DFT results

r2SCAN+SOC predicts that a (100) slab of RhV (space group Cmmm) (8.6 Å slab) has a γ_surf of 3.08 J m-2.

LDA gives a (10-10) slab of AlPtHf (space group P-62m) (18.4 Å slab) (remark: doubtful: it includes the strain energy of another functional's geometry) a γ_surf of 2.37 J m-2.

SevenNet-0 (machine-learned potential) gives a (11-20) slab of AlNb4C2As (space group P-6m2) (8.0 Å slab) a γ_surf of 2.03 J m-2.

r²SCAN predicts that a (100) slab of In4GeS3 (space group I4/mmm) (5.6 Å slab) has a γ_surf of 0.30 J m-2.

LDA gives a (10-11) slab of gallium antimonide (space group R-3m) (11.1 Å slab) (remark: doubtful: it includes the strain energy of another functional's geometry) a γ_surf of 1.00 J m-2.

r²SCAN gives a (10-11) slab of Rh3W (space group P6_3/mmc) (12.7 Å slab) a γ_surf of 3.06 J m-2.

HSE06 predicts that a (101) slab of In5Rh4Ir (space group P4/mmm) (12.2 Å slab) (remark: doubtful: it includes the strain energy of another functional's geometry) has a γ_surf of 1.88 J m-2.

PET-OMat-S (machine-learned potential) predicts that a (110) slab of Zn3Zr2Hf (space group P4/mmm) (4.6 Å slab) has a γ_surf of 1.53 J m-2.